DFT results

Q: What does r2SCAN give for an Ir atom occupying an Al lattice site in 2H-aluminum nitride (net spin 1 μB at charge -3 and 0 μB at charge -4) (remark: an unsure charge correction; one charge would lose its carrier to a band; such barriers missed their lab check, and real ones can be far lower)?
A: The classical activation energy for electron capture at charge -3, from the CC diagram is 0.26 eV and the Marcus electron-capture barrier, q = -3 is 0.24 eV.

Task: estimate the HISS result for a Fe atom occupying a Si lattice site in 3C-silicon carbide (F-43m, #216) (net spin 3 μB at charge +1 and 4 μB at charge 0) (remark: from an extrapolated curve; such barriers missed their lab check, and real ones can be far lower).
Answer: classical activation energy for electron capture at charge +1, from the CC diagram 2.28 eV and E_b,p (classical, CC diagram, q = 0 before capture) 0.10 eV